{"compound": "TiF", "space_group": "R-3m", "method": "rVV10", "remark": "without LO-TO splitting", "highest optical phonon frequency at Γ [cm-1]": 510}
{"compound": "wolframite-type ScTaO4", "system": "+0.75% (010) biaxial strain", "method": "HLE17", "theoretical energy gap [eV]": 3.95}